When C at a vacancy of Au near Au on Al's site in monoclinic AuAl [P2$_1$/m] (replacing one 2e Al atom whose nearest neighbor is Au at 2.59 Å, cell with β = 92°) is calculated with r²SCAN (remark: not checked against measurements; may depend on the cell's size), the formation energy relative to that of interstitial C next to a vacancy of Al, vacancy on the 2e Al site whose nearest neighbor is Au at 2.59 Å is -0.82 eV.